{"formula": "Al1 C2 V1 W2", "sg": "P63/mmc", "xc": "PET-OMat-S (machine-learned potential)", "wavenumber of the lowest-lying optical phonon at the Brillouin zone centre (negative if imaginary) [1/cm]": 45.30}
{"formula": "Al1 Cd2 Cu1 Te4", "sg": "I-42m", "xc": "MACE-MPA-0+D3(BJ) (machine-learned potential)", "wavenumber of the lowest-lying optical phonon at the Brillouin zone centre (negative if imaginary) [1/cm]": 37.89}